{"formula": "In2GaTe2Se (11-20)", "sg": "P3m1", "case": "6.3 Å film", "xc": "revPBE", "workfunction [eV]": 4.33}
{"formula": "Ta5NbN6 (10-10)", "sg": "P-62m", "case": "4.5 Å film", "xc": "GGA-PBE", "workfunction [eV]": 4.62}
{"formula": "TiMoS4", "sg": "Cm", "case": "nanosheet, 1 layer", "xc": "r2SCAN+rVV10", "workfunction [eV]": 6.29}
{"formula": "Nb3Sn (niobium stannide)", "case": "(111)-cut slab, about 7 Å thick, with Zn for the outermost Sn", "xc": "GGA-PBEsol", "workfunction [eV]": 4.72}
{"formula": "MoRu3 (0001)", "sg": "P63/mmc", "case": "4.3 Å film", "xc": "GGA-PBEsol", "workfunction [eV]": 4.96}
{"formula": "HfSiS (100)", "sg": "P4/nmm", "case": "3.5 Å film", "xc": "GGA-PBEsol", "workfunction [eV]": 4.59}
{"formula": "Cd3SSe2 (001)", "sg": "Immm", "case": "17.7 Å film", "xc": "r²SCAN", "workfunction [eV]": 5.15}
{"formula": "ordered Mg0.75Cd0.25", "case": "(10-11)-cut slab, about 7 Å thick, with Hg for the outermost Cd", "xc": "revPBE", "workfunction [eV]": 3.00}
{"formula": "TiNbAlC (11-20)", "sg": "P-6m2", "case": "7.7 Å film", "xc": "DFT-LDA", "workfunction [eV]": 3.37}
{"formula": "MgSb2", "sg": "P21/m", "case": "(010) surface, 8.1 Å film", "xc": "GGA-PBE", "workfunction [eV]": 4.25}
{"formula": "Hf3TiSe8", "case": "Cl substituting for Se (site 1 of 4) in a sheet, 1 in 24", "xc": "GGA-PBE", "workfunction [eV]": 5.11}
{"formula": "FeCo", "sg": "P-6m2", "case": "(11-20) surface, 6.1 Å film", "xc": "GGA-PBEsol", "remark": "doubtful", "workfunction [eV]": 4.55}
{"formula": "IrNiGeSi (110)", "sg": "Pmm2", "case": "9.1 Å film", "xc": "GGA-PBEsol", "workfunction [eV]": 4.88}
{"formula": "ordered AlTe0.5Se0.125S0.375", "case": "neutral aluminum vacancy defect (site 3 of 4) in a sheet, 32-atom cell", "xc": "MS2", "remark": "doubtful", "workfunction [eV]": 4.96}
{"formula": "MnCoSi (100)", "sg": "Pnma", "case": "5.6 Å film", "xc": "BLYP", "workfunction [eV]": 3.30}
{"formula": "In", "sg": "Fm-3m", "case": "(001) surface, 16.8 Å film", "xc": "GGA-PBE", "workfunction [eV]": 3.79, "expt.": "In (phase not stated): work function 4.12 eV (polycrystal or average over low-index faces)"}